DFT results

| crystal | case | theory | remark | result |
|---|---|---|---|---|
| carbon atom adsorbed on Al/Co-terminated CoAl (110) at an AlCl precoverage of 6.6 per nm² | periodic surface cell of 0.91 square nanometres | optB88-vdW//rev-vdW-DF2 | the same calculation in rev-vdW-DF2 missed its lab check on clean surfaces | formation energy (against CH4(g) and H2(g)) 1.80 eV; change in adsorption energy from the clean surface (positive if weaker) 0.29 eV |
| V_O near the a-La₂O₃/a-HfO₂ interface | d = 5.7 Å into a-La₂O₃ from interface 1, 4 La nearest neighbors, EF − EV(a-La₂O₃) = 0, O₂-molecule chemical potential | HISS | one site in one model; includes a wider rearrangement of the stack; not converged with the cell's size; not checked against measurements | formation energy (charge -2) 16.11 eV |
| CHC(CF₃)O on Ir(100) | - | RPBE//rev-vdW-DF2 | the same calculation in rev-vdW-DF2 missed its lab check | formation energy (against CH4(g), H2O(g), HF(g) and H2(g)) 5.95 eV |
| O_i near the a-ZrO₂/a-Al₂O₃ interface | 1.5 Å into the amorphous Al2O3 from interface 1, bonded to 1 Al + 3 Zr at charge +2, bonded to 3 Al + 1 Zr at charge -2, Fermi level at the VBM of amorphous ZrO2, against O2 molecules | r²SCAN | one site in one model; not converged with the cell's size; not checked against measurements | formation energy (charge -1) 1.76 eV |
| NiHCl on Al-terminated Ni₂Al₃(101̄1) | - | RPBE//rev-vdW-DF2 | the same calculation in rev-vdW-DF2 missed its lab check | formation energy (against Ni(s) and HCl(g)) -2.36 eV |
| V_O defect in the vicinity of the interface between Al₂O₃ and the As-terminated (001) surface of GaAs | 2.2 Å into the amorphous Al2O3 from interface 1, the upper As-terminated (001) face of GaAs against Al2O3, at a site bonded to 4 Al, Fermi level at the VBM of GaAs, against O2 molecules | HSE06 | one site in one model; includes a wider rearrangement of the stack; not converged with the cell's size; not checked against measurements | formation energy (charge 0) 6.01 eV |
| a Ge vacancy near the interface of HfO2/SiO2 on Si0.75Ge0.25(001) strained to Si | 3.1 Å into the Si0.75Ge0.25 from interface 4, the lower (001) face of Si0.75Ge0.25 against SiO2, at a site bonded to 2 Ge + 2 Si, Fermi level at the VBM of Si0.75Ge0.25, against Ge | HISS | one site in one model; not converged with the cell's size; not checked against measurements | formation energy (charge +2) 3.57 eV; formation energy (charge +1) 3.35 eV; formation energy (charge 0) 3.68 eV; formation energy (charge -1) 4.19 eV; formation energy (charge -2) 5.22 eV |
| Si on Ga's site near the interface of amorphous SiO2 on amorphous InGaZnO4 | 3.7 Å into the amorphous InGaZnO4 from interface 2, at a site bonded to 5 O, Fermi level at the VBM of amorphous InGaZnO4, against Si and α-Ga | r²SCAN | one site in one model; not checked against measurements | formation energy (charge +1) -4.64 eV |
| Zr(N(CH3)2)2 adsorbed on Al-terminated D023-ZrAl3(110) | - | optB88-vdW//rev-vdW-DF2 | the same calculation in rev-vdW-DF2 missed its lab check | formation energy (against Zr(s), CH4(g), NH3(g) and H2(g)) 0.96 eV |
| interstitial Cl in amorphous In-Ga-Zn oxide (In:Ga:Zn = 5:1:3) | mean over sites, Fermi level at the conduction band minimum, against ½Cl2 | r²SCAN | a learned potential made the glass; not checked against measurements | formation energy (charge -1) -0.57 eV |
| Ni(tmeda)Cl adsorbed on Ni/Si-terminated NiSi(010) (axes b < a < c) | tmeda: tetramethylethylenediamine | optB88-vdW//rev-vdW-DF2 | the same calculation in rev-vdW-DF2 missed its lab check | formation energy (against Ni(s), CH4(g), NH3(g), HCl(g) and H2(g)) 2.51 eV |
| CHOH on Ru(101̄5) with 8.9 preadsorbed CO per nm² | periodic surface cell of 1.35 square nanometres | r2SCAN+rVV10//rev-vdW-DF2 | the same calculation in rev-vdW-DF2 missed its lab check on clean surfaces; the search may have missed a lower arrangement of the layer | formation energy (against CH4(g), H2O(g) and H2(g)) 1.26 eV; change in adsorption energy from the clean surface (positive if weaker) 0.35 eV |
| CH₃C(CH₃)NCHCH on Al-terminated NiAl(100) | - | RPBE//rev-vdW-DF2 | the same calculation in rev-vdW-DF2 missed its lab check | formation energy (against CH4(g), NH3(g) and H2(g)) 5.02 eV |
| SiH₂I on the Si-terminated tetragonal WSi₂(112) surface at an initial Br coverage of 6.4 atoms/nm² | periodic surface cell of 1.24 square nanometres | RPBE//rev-vdW-DF2 | the same calculation in rev-vdW-DF2 missed its lab check on clean surfaces; the surface itself rearranges; the layer rearranges into a higher form than its reference, and a lower one may exist; the layer has a lower arrangement that the search missed | formation energy (against SiH4(g), HI(g) and H2(g)) 0.86 eV |
| N at the O site near the SiO₂-on-GaN polar-face interfaces | 1.2 Å into the amorphous SiO2 from interface 2, the N face, (000-1), of GaN against SiO2, at a site bonded to 2 Si, Fermi level at the VBM of GaN, against N2 molecules and O2 molecules | HISS | one site in one model; includes a wider rearrangement of the stack; not converged with the cell's size; not checked against measurements | formation energy (charge +3) 1.11 eV; formation energy (charge +2) 0.56 eV; formation energy (charge +1) 1.29 eV |
| O interstitial in amorphous In-Zn-O (In:Zn = 5:1) | site where the defect resides as a peroxide in charge state 0, first O coordinated by In (2.19, 2.20, 2.64 Å), second O by In (2.13, 2.29 Å), Fermi level at the conduction band minimum, relative to ½O₂ | HISS | a learned potential made the glass; not checked against measurements, and a related check on crystals missed; a single hole may be bound too weakly; one site in one model; a lower form of another sort isn't counted | formation energy (charge -1) 0.14 eV |